Compound & Space group & Case & Theory & Remark & Result \\
\hline
hydroxylated m-HfO2(-111) (per nm²: 2.3 terminal OH, 2.3 μ-OH, 2.3 H2O) & - & band of the O-H stretch of hydrogen-bonded OH bonded to two Hf (3 modes per cell), lateral cell size 1.3 nm² & rev-vdW-DF2 & - & average interatomic distance in the bonds that stretch 0.988 Å \\
glassy InGaZnO4 & - & O atom (bonded to 2 Ga and 1 Zn; 2.92 Å from the defect) at interstitial H (charge -1; as H on metal; nearest metals Zn at 1.6 Å, In at 2.0 Å, Zn at 2.5 Å, Zn at 2.5 Å and Ga at 3.0 Å) & DFT-r2SCAN & such values missed their lab check; a learned potential made the glass; usually not the lowest form at this charge & C_Q(¹⁷O) 5.42 MHz; EFG asymmetry parameter η 0.79 \\
ligand-exchange equilibrium [Hg(NH3)(H2O)5]²⁺ + NH3 ⇌ [Hg(NH3)2(H2O)2]²⁺ + 3 H2O in water & - & - & r2SCAN-D4/SMD//B3LYP-D4 with 12 explicit outer waters & the same calculation in ωB97M-V/SMD missed its lab check; the method's mean absolute error on like measurements is 1.9 log units & log10 of the complex formation constant at 25 °C 7.7 \\
Ag at the Ru(0001)/β-Si3N4(0001) coincidence interface & - & interfacial solute density of one atom per 1.58 nm², 25:3 surface cells in coincidence at 30°, Si3N4 side strained by 2.6% and 2.6% & DFT-r2SCAN & this method missed its lab check; an idealized interface, with no sites tried inside the Si3N4; may not be fully relaxed & change in Griffith work of interfacial separation per solute atom (Rice-Wang, negative if embrittling), solute on the ruthenium fracture surface -0.38 eV; segregation-induced change in ideal work of fracture per unit area, solute ending up on the Ru fracture surface -0.04 J m-2 \\
gas-phase reaction Si(OCH3)3(CH2CH2CH3) + Si(O)(OSiH3)3 → Si(OCH3)3(CHCH2CH3) + Si(OH)(OSiH3)3 & - & second reactant: a molecular model of a non-bridging oxygen, which is an Si-O radical; surface modeled: silica & ωB97X-D3(BJ) & - & O-H distance (new bond, second product) 0.96 Å; Mayer's bond order for the new oxygen-hydrogen bond in the second-listed product 0.93; Hirshfeld atomic charge of oxygen at the reaction centre in the second product -0.31 e \\
2H-tungsten(IV) selenide & - & vacancy-N pair (V_Se–N_Se), 2H polytype, at the measured lattice, charge -1, atom: Se with 3 W at 2.49 to 2.52 Å, 3.5 Å from the defect & HSE06 ΔSCF on r2SCAN geometries & such values missed their lab check, which had only other elements; the ground state's spin is unsure & Se 3d core-level shift relative to the perfect crystal -0.48 eV \\
two-atom system of uncharged Mg and Y in free space & - & lowest-energy spin-unrestricted solution found & scalar-relativistic ωB97M-V & unlike r2SCAN's & net number of unpaired electrons at 1.5 Å 1; net number of unpaired electrons at 1.6 Å 1; net number of unpaired electrons at 1.8 Å 3; net number of unpaired electrons at 2 Å 3; net number of unpaired electrons at 2.2 Å 3; net number of unpaired electrons at 2.6 Å 1 \\
zinc blende SiGe & - & Co on the Si site (Co_Si), chemically ordered alloy, total spin moment of 2 μ_B in the -1 charge state and 3 μ_B in the -2 charge state & DD-r2SCAN & from an extrapolated curve; such barriers missed their lab check, and real ones can be far lower & height of the crossing point above the initial-state minimum in the configuration coordinate diagram, hole capture at q = -2 1.23 eV \\
regular C-C bond with added F near the interface of SiO2 on the polar faces of 4H-SiC (model 4) & - & d = 1.1 Å into 4H-SiC, interface 1: SiO2/Si-face 4H-SiC(0001) & DFT-HSE06 & one site in one model; the passivant doesn't stay bonded at the defect; the defect moves or rebonds away from this site & net spin magnetic moment in charge state +1 0.00 μ_B; d_min of the F atom (bond to H, q = +1) 0.939 Å; Q(F) from IAO analysis, charge state +1 -0.51 e \\
gas-phase dissociative electron attachment e⁻ + InMe(tBu) → In(tBu)⁻ + CH3 & - & - & B2GP-PLYP-D3(BJ)//ωB97X-D3(BJ) & not checked against measurements & thermochemical threshold at 0 K 0.80 eV \\
amorphous In-Ga-Zn oxide (In:Ga:Zn = 1:2:1) & - & In atom (neighbours O at 2.13, 2.18, 2.20, 2.22 and 2.46 Å; nearest metal Zn at 3.15 Å; 1.93 Å from the defect) with the most spin in its sphere at an O vacancy (charge +1; the missing O was bonded to 1 In, 1 Ga and 1 Zn; nearest metals In at 1.9 Å, Zn at 2.0 Å, Ga at 2.7 Å, Zn at 3.4 Å and Ga at 3.5 Å) & LAK on r2SCAN geometries & a learned potential made the glass; it may ionize in a larger cell; this form is never the stable one in HSE06 & local s spin magnetization inside the PAW sphere 0.127 electrons; p-orbital spin population in the atom's PAW sphere 0.070 electrons; atomic d spin population ρ_d within the PAW radius 0.002 electrons \\
SrTiO3 (perovskite, 8 f.u. cell, 4 Ca in place of Sr) & - & single SQS, (001) film under +3% biaxial strain, space group Pm, pseudocubic axes a ≤ b & r2SCAN+rVV10 & not checked against measurements; the perovskite cell's tilts and polarity may come from its cation order; for one orientation of the dopants; omits the quantum motion that keeps real SrTiO3 non-polar; includes local shifts around the defects & polar displacement parallel to a averaged over titanium sites 0.197 Å; average polar displacement of Ti along b 0.131 Å; avg. Ti polar shift ∥ c 0.000 Å \\
amorphous Hf2Si2O5N2 & - & reaction Hf-N + NH3 → Hf-NH2 + H-N of one molecule with one Hf-N bond, at one 2 Å bond picked as typical, with the attacked Hf bonded to 5 O and 1 N, and the leaving N to 2 Si and 1 Hf at angles of 100° and 139° to the bond & PBE0-D3(BJ) on r2SCAN+rVV10 geometries & a learned potential made the glass; the attacked bond doesn't fully break; a higher saddle may lie on the way & computed E_g (Γ point, TS) 5.25 eV \\
gaseous ZrFCl2 & - & name: dichlorofluorozirconium & ωB97X-D3(BJ) & - & Zr–F distance 1.897 Å; zirconium–chlorine distance (centre to ligand) 2.339 Å; θ_Cl-Zr-Cl 121 deg; angle Cl-Zr-F 119 deg \\
gas-phase reaction SiHMe(OEt)2 + H2O → SiMe(OH)(OEt)2 + H2 & - & - & PBE0-D3(BJ) & not checked against measurements; the barrier from the reactants' complex may be much higher & ΔH^‡ at 298 K for one step, referenced to isolated reactants 119.6 kJ mol⁻¹; single-step activation entropy from isolated reactants at T = 298 K, p = 1 bar -165 J/(mol K) \\
Hf4NiP & P4/mcc & cell and coordinates from the r²SCAN meta-GGA & DFT-HSE06 & - & ⟨v_F⟩ 3.94 ×10⁵ m/s \\
otherwise H-covered Si(001)-2×1 & - & band of the bend of SiH bonded to two Si (mixed with the bend of H bonded to two Si; the lower in wavenumber of 2 such; one mode per cell) at the reacting site after the step Cl* + H* → HCl(g) (with both atoms from the first of two neighbouring top atoms that aren't dimerised (SiH-Cl and SiH-H); each site atom also has an outer H), 2.4 nm² cell & rev-vdW-DF2 & not checked against measurements; the product may have lower forms & infrared intensity per cell for polarization perpendicular to the surface 0.0 km/mol \\
α-aluminum(III) oxide & - & H-Hf pair (H_i–Hf_Al), charge -2, C1 symmetry, atom: the defect's H, with 1 Al and 1 Hf as neighbours & DFT-r2SCAN & - & Einstein frequency along the stiffest axis (all other atoms fixed) 1837 cm-1; Einstein-oscillator wavenumber ν̃_E for one atom vibrating along its second-stiffest axis in an otherwise rigid lattice 1739 cm-1; ν̃_E (softest axis, all other atoms fixed) 1077 cm-1 \\
inward transport of atomic oxygen at the IrSi (011) facet terminated by silicon & - & axes b < a < c, 1.3 O atoms/nm², from its most stable site up to 2.15 Å deep to that 2.15 to 4.3 Å deep & RPBE on rescaled rev-vdW-DF2 geometries & not checked against measurements & overall energy barrier without zero-point correction 0.85 eV \\
substitutional Ge_(1−x)Pb_x (Fd-3m, x = 3.12%, [Pb] = 1.4×10²¹ cm⁻³) & - & neutral dopants arranged periodically, fixed undoped r2SCAN cell, without spin-orbit interaction, E_c evaluated at L & TASK on r2SCAN geometries & not checked against measurements & doping-induced valence band edge shift (aligned at the host cores) 0.088 eV; remaining spectral weight at the top of the valence band 96 %; Pb-projected weight of the valence-band edge 5.1 %; doping-induced conduction band edge shift (aligned at the host cores) -0.006 eV; retained spectral weight at the conduction band minimum (CBM) 95 %; Pb-projected weight of the conduction-band edge 3.2 % \\
transformation of H3PO4 plus SiH(OH)2(NHSiH3) into SiH3(NH2) plus P(O)(OH)2(OSiH(OH)2) under aqueous conditions & - & undissociated solutes at 1 mol L⁻¹ in pure water, no explicit solvent molecules & LC-ωPBE-D3(BJ)/SMD//B3LYP-D4 & checked against only a few measurements & ΔG at 25 °C -28.3 kJ mol⁻¹ \\
amorphous In-Ga-Zn oxide (In:Ga:Zn = 1:1:4) & - & Zn atom (with a share of the trapped electrons; neighbours O at 2.04, 2.07 and 2.11 Å; nearest metal Zn at 2.67 Å; 1.57 Å from the defect) at an O vacancy holding one H (charge -1; as H on metal; the missing O was bonded to 1 Ga and 2 Zn; nearest metals Zn at 1.6 Å, Zn at 1.7 Å, Zn at 2.1 Å, Zn at 2.2 Å and Zn at 3.3 Å) & DFT-r2SCAN & such values missed their lab check; a learned potential made the glass; it may ionize in a larger cell; metals trap two of the electrons, and in HSE06 such forms are almost never as stable as charge +1; includes a lasting rearrangement of the glass & nuclear quadrupole coupling constant C_Q of ⁶⁷Zn -11.5 MHz; EFG asymmetry parameter η 0.81 \\
gas-phase reaction WF6 → WF5 + F & - & - & ωB97M(2)//PBE0-D3(BJ) & - & BDE at 298 K 490.4 kJ mol⁻¹ \\
a-SiO2 with a surface OH coverage of 4.1 per nm² & - & reaction O-H* + TaCl5 → O-TaCl4* + HCl at a full inhibitor layer of (dimethylamino)trimethylsilane (bound by SiMe3(NMe2) + H* → SiC3H9* + C2H7N; 2.8 per nm²), less one molecule per cell,, surface cell area 1.45 nm², p = 10 Pa & transition-state theory on HSE06-D3(BJ)//r2SCAN+rVV10 & not checked against measurements; one patch of a glass that a learned potential made; the slab has a lower form; with estimated vibrations & Arrhenius activation energy of the surface reaction starting from the adsorbed state at 400 °C 0.89 eV; lg(k/s⁻¹) for the reaction starting from the adsorbed state, 400 °C 6.5; common logarithm of the rate coefficient for the reverse process (per second) at 400 °C 8.4; E_A (Arrhenius) for volatile product desorption at 400 °C 0.25 eV; log10[k_des(product) (s⁻¹)] at 400 °C 12.3; log10 of the reaction probability at 400 °C -4.0 \\